Formula; Case; Functional; Remark; Core-level W 4f7/2 binding-energy shift (relative to W bonded to 6 F in gaseous WF6) [eV]; Final-state (screening) part of the W 4f7/2 shift (relative to W bonded to 6 F in gaseous WF6) [eV]
bare GaAs(110); "W atom (in F5W; bonded to 5 F, and to As of the surface) of the adsorbed product of the step WF6 → WF5* + F*, coverage 0.74 per nm²"; r2SCAN ΔSCF on r2SCAN+rVV10 geometries; "not checked against measurements; the product may have lower forms; less sure, as electrons probably drifted into a level that the hole pulls down; less sure for a transition metal in a compound"; -5.64; -4.26